Computed values

| Compound | Case | Theory | Remark | Thermodynamically stable charge state with EF at the 4H-SiC valence band maximum [e] | q at EF = E_CBM (4H-SiC) [e] |
|---|---|---|---|---|---|
| an O vacancy near the interface of SiO2 on 4H-SiC(11-20) | 4.9 Å into the amorphous SiO2 from interface 1, at a site bonded to 2 Si | r2SCAN meta-GGA | one site in one model; shallow levels aren't counted | 2 | 0.00 |